First-principles data

Formula & Space group & Case & Functional & Result \\
\hline
TiWRhAl3 & Amm2 & - & SevenNet-0 (machine-learned potential) & V/N 15.2 Å^3/atom \\
F6NO2Ru & Cmmm & - & LDA & maximum site-projected spin moment 1.472 Bohr magnetons \\
GeSi3Sn2 & I-4m2 & +2% (001) biaxial strain & r²SCAN & ΔE vs. the undeformed cell 7.283 meV atom⁻¹; average in-plane stress (tensile positive) 2.310 GPa \\
CMoNTi & P2/m & - & GGA-PBEsol & bulk modulus B_0 325 GPa \\
intermetallic Pd4AuIn & C2/m & 6 GPa & r²SCAN+SOC & V/N 15.5 Å^3/atom \\
GaInO8Sb2 & P-1 & - & LDA & hole effective mass (harmonic mean over directions) 1.589 m0; largest normal-mode wavenumber at the simulation cell's Brillouin-zone center 750.5 cm^-1 \\
Cu3AsS4 & Pmn21 & +0.5% biaxial strain in the (100) plane & MACE-MPA-0 (machine-learned potential) & wavenumber of the lowest-lying optical phonon at the Brillouin zone centre (negative if imaginary) 58.30 cm^-1 \\
ordered GeS0.5Te0.5 & R3m & 6 GPa & r²SCAN+rVV10 & V/N 21.1 Å^3/atom \\